Computed values

AgGaSSe (I2_12_12_1, no. 24) by SevenNet-l3i5+D3(BJ) (machine-learned potential) => mixing enthalpy with respect to I-42d AgGaS2 and I-42d AgGaSe2 5.050 meV/atom